Calculated properties

Crystal & Symmetry & Case & Method & Remark & Result \\
\hline
(11$\bar{2}$0)-oriented LiAuH$_{2}$ surface & #166 & 4.7 Å thick film & HSE12 & - & electron affinity χ 2.96 eV \\
Ba$_{3}$CaIr$_{2}$O$_{9}$ & #164 & nitrogen dopant on an oxygen site (next to 2 Ir), x_N = 11.1% & PBEsol & - & density of states within about 0.4 eV of the Fermi energy 0.272 states/eV per atom; total magnetic moment per cell 0.000 Bohr magnetons; maximum local spin moment 0.000 Bohr magnetons \\
LaYPd$_{2}$ & #123 & neutral interstitial hydrogen, 32-atom supercell & vdW-DF2 & - & density of states within about 0.4 eV of the Fermi energy 0.815 states/eV per atom \\
Ta$_{7}$Mo & #123 & - & r²SCAN & - & a-axis length 4.638 Å; c 6.581 Å \\
(110)-oriented V$_{2}$Cr$_{2}$GaSe$_{8}$ surface & #44 & 15.1 Å thick film & HSEsol & - & maximum local spin moment 3.101 Bohr magnetons \\
Mn$_{3}$PtN & #115 & neutral interstitial oxygen, 40-atom supercell & HSE06 & - & density of states within about 0.4 eV of the Fermi energy 0.243 states/eV per atom; DOS spin polarization near E$_{F}$ 2.53 %; total magnetic moment per cell 0.509 Bohr magnetons; maximum local spin moment 3.855 Bohr magnetons \\
KCr$_{3}$S$_{5}$ & #12 & neutral chromium vacancy defect (site 4 of 4), 36-atom supercell & optB88-vdW & not the ground state & total magnetic moment per cell 30 Bohr magnetons; maximum local spin moment 2.873 Bohr magnetons \\
CdZnO$_{2}$ & #65 & - & r²SCAN & - & a-axis length 7.891 Å; lattice parameter b 8.716 Å; c 3.382 Å \\
(001)-oriented Au$_{3}$CuIn surface & #14 & 16.6 Å thick film & BEEF-vdW & doubtful: it includes the strain energy of another functional's geometry & surface energy γ 0.79 J/m2 \\
Ru2AlSi & P4/mmm & Fe substituting for Ru, 1 in 16 & r2SCAN+rVV10 & - & ΔE$_{sub}$ 1.20 eV \\
LaFeIrSi$_{2}$ & #119 & - & HSE06 & - & computed electronic band gap 0.00 eV \\
BaGa2Si2 & Cmcm & (100) surface, 8.5 Å film & r²SCAN & - & surface energy γ 0.76 J/m2 \\
Ti2Nb2CN3 & P4/mmm & (110) surface, 4.3 Å film & SOGGA & doubtful: it includes the strain energy of another functional's geometry & surface energy γ 1.68 J/m2 \\
(11$\bar{2}$0)-oriented Au$_{2}$AgZn surface & #166 & 13.1 Å thick film & HISS & - & density of states within about 0.2 eV of the Fermi energy 0.220 states/eV per atom \\
CoPdNi$_{2}$ & #156 & - & PBEsol & - & K$_{0}$ 219 GPa \\
PbCdHg$_{2}$Se$_{4}$ & #121 & - & MACE-MPA-0 (machine-learned potential) & - & ω$_{max}$(Γ) of the simulation cell 141.1 cm^-1; ΔE$_{mix}$ vs. I$\bar{4}$2m PbCd$_{3}$Se$_{4}$ and I$\bar{4}$2m PbHg$_{3}$Se$_{4}$ 3.369 meV atom⁻¹ \\
Ag$_{2}$CuSbSe$_{4}$ & #121 & - & r²SCAN & - & density of states within about 0.2 eV of the Fermi energy 0.175 states/eV per atom \\
TiRh & - & (001) surface slab, thickness of about 8 Å, with substitution of the outermost Rh by Au & PBEsol & - & density of states within about 0.2 eV of the Fermi energy 0.912 states/eV per atom; DOS spin polarization near E$_{F}$ -0.91 %; maximum local spin moment 0.434 Bohr magnetons \\
(100)-oriented Ca$_{6}$GaAl surface & #139 & 7.9 Å thick film & HSE06 & doubtful & density of states within about 0.2 eV of the Fermi energy 0.728 states/eV per atom \\
Ag$_{2}$HgBr$_{4}$ & #121 & chlorine dopant on a bromine site, site fraction 1/20 & GW (G0W0 from r2SCAN) & - & computed widest DOS gap near the Fermi level E$_{F}$ 2.829 eV; computed occupied-unoccupied gap 2.829 eV \\
Ag$_{2}$Al & #8 & - & PBEsol & - & density of states within about 0.2 eV of the Fermi energy 0.255 states/eV per atom \\
(100)-oriented Zr$_{2}$Ag$_{3}$ surface & #129 & 7.0 Å thick film & r²SCAN & - & mean nearest-neighbor separation 2.841 Å; film thickness (nucleus to nucleus) 5.480 Å; minimum nearest-neighbour distance 2.800 Å \\
HfTa$_{4}$VC$_{4}$ & #10 & - & LDA & - & density of states within about 0.4 eV of the Fermi energy 0.332 states/eV per atom \\
Ge$_{5}$Si$_{3}$ & #115 & phosphorus dopant on a germanium site (site 3 of 3), site fraction 1/20 & LDA & - & computed widest DOS gap near the Fermi level E$_{F}$ 0.275 eV; computed occupied-unoccupied gap 0.000 eV \\
La$_{3}$MnGaSe$_{7}$ & #173 & neutral interstitial helium, 24-atom supercell & PBEsol & not the ground state & largest displacement of a host atom 0.204 Å \\
Co$_{11}$Si$_{5}$ & #221 & - & HSE06 & - & computed electronic band gap 0.00 eV \\
CdSnO$_{3}$ & #11 & - & MACE-MPA-0 (machine-learned potential) & - & mean atomic volume 15.6 Å^3/atom \\
Cs2CO3 & P21/c & neutral Cs vacancy (12-fold site), 24-atom cell & DD-r2SCANH & doubtful & total magnetic moment per cell 1 Bohr magnetons \\
Mn2Ge & I4/mmm & - & LDA & doubtful: it includes the strain energy of another functional's geometry & ΔE$_{f}$ 0.20 eV/atom \\
Zr6CN2 & P-31m & neutral Zr vacancy, 27-atom cell & PBEsol & - & density of states within about 0.4 eV of the Fermi energy 0.825 states/eV per atom \\
MnFe4Ni5 & P4/m & (101) surface, 8.9 Å film & r²SCAN & - & density of states within about 0.2 eV of the Fermi energy 0.592 states/eV per atom; DOS spin polarization near E$_{F}$ -50.60 %; maximum local spin moment 3.802 Bohr magnetons \\
(100)-oriented GaAlN$_{2}$ surface & #29 & 8.2 Å thick film & LDA & - & electron affinity χ 3.80 eV \\